Calculated properties

an O vacancy near the interface of monoclinic ZrO2(001) on amorphous SiO2, 0.6 Å into the amorphous SiO2 from interface 2, at a site bonded to 1 Si + 1 Zr by HISS (remark: one site in one model; a metastable level in HSE06; the same calculation in HSE06 missed its lab check) -> defect level (+1/0) measured from the valence band edge of monoclinic ZrO2 3.90 eV